Calculated properties

Q: What does DFT-LDA give for TaMnNi5Rh [Pmmm] (+0.8% [010] uniaxial strain)?
A: The density of electronic states g(E) within roughly 0.2 eV on either side of the Fermi level is 0.804 states/eV per atom, the spin polarisation near the Fermi level is 12.97 % and the max. atomic spin moment m_s is 3.207 Bohr magnetons.

Task: estimate the r2SCAN meta-GGA result for BaIrIn2 [Cmcm] (+1% biaxial strain in the (001) plane).
Answer: density of electronic states g(E) within roughly 0.2 eV on either side of the Fermi level 0.483 states/eV per atom

Q: What does r2SCAN meta-GGA give for Ta2WSiC4 [P3m1] (under biaxial strain of +1.5% in the (0001) plane)?
A: The atomic volume is 13.1 Å^3/atom.

Task: estimate the GGA-PBEsol result for In2B2PAs3 [Cm].
Answer: E_form 0.18 eV/atom